DFT results

compound; case; theory; remark; result
Ti on an outer site of S in free-standing monolayer TiS3; -; DFT-HSE06; such sites, shapes and spins missed their lab check; "μ_spin, net, at charge +2 2 μB; μ_spin, net, at charge 0 2 μB"
diffusion of the Co self-interstitial along the coincidence interface of Si-terminated CoSi2(111) with Si-terminated 3C-SiC(111); matched at 9:13 surface cells, rotated by 13.9°, SiC strained by 1.5% and 1.5%; RPBE; "the same calculation in r2SCAN missed its lab check; an idealized interface; not relaxed in its magnetic state"; "migration energy along [-101] 2.26 eV; migration energy along [1-21] 2.26 eV; excess migration barrier over bulk for the easiest direction -0.07 eV; migration barrier in the easiest direction minus the bulk's, plus the segregation energy 0.04 eV"
gaseous ZrCl4(CO); name: carbonyltetrachlorozirconium; r2SCAN-D4//ωB97X-D3(BJ); not checked against measurements; "vertical ionization energy 10.85 eV; first adiabatic ionization energy 10.35 eV; VEA 1.31 eV; adiabatic electron affinity 2.20 eV; vertical electron detachment energy of the anion 2.81 eV"
polar orthorhombic (Pca21) Hf0.5Zr0.5O2 with S on 3.12% of the anion sites; stress-free, one quasi-random Hf16Zr16O62S2 cell; DFT-PBEsol; -; "average clamped static dielectric constant 25.1; εa at fixed strain (static, long axis) 22.6; εb at fixed strain (static) 27.2; static dielectric tensor component ε33 at fixed strain, with 3 along the polar axis c 25.5"
polar Pca2₁ Hf0.5Zr0.5O2 containing Bi on 12.5% of cation sites together with compensating O-site vacancies on 3.12% of O sites; stress-free, one Hf14Zr14Bi4O62 SQS, homogeneous ferroelectric reversal, oxygen shifting across the cation planes via the Pbcm phase; HSE06 on r2SCAN+rVV10 geometries; not checked against measurements; energy barrier for polarization reversal 195.0 meV per formula unit
aqueous conversion of [CdCl3(H2O)3]⁻ (distorted octahedral, singlet) to [CdCl3(H2O)2]⁻ (trigonal bipyramidal, singlet); H₂O(l) used to balance the equation; LC-ωPBE-D3(BJ)/SMD//B3LYP-D4 with no outer waters; not checked against measurements; standard Gibbs energy change at 25 °C -21.5 kJ/mol
SiO2 (amorphous, dried, strained exposed Si, 1.4 free OH/nm²); reaction HfCl4 → HfCl3* + Cl*, in-plane cell area 1.45 nm²; r2SCAN+rVV10; "this method missed its lab check on barriers; one patch of a glass that a learned potential made; other bonds change too; the slab has a lower form"; "surface reaction barrier starting from the adsorbed state 1.01 eV; saddle-point energy relative to the isolated reactants -0.21 eV; greatest barrier out of a local minimum on the reaction path 1.33 eV"
gaseous TeMe(vinyl)⁻; doublet, in loosely held pieces, anion of: methyl(vinyl)tellurium; ωB97X-D3(BJ); the ion is at best metastable; "Hirshfeld atomic charge of Te -0.60 e; Hirshfeld ρs(Te) 0.00"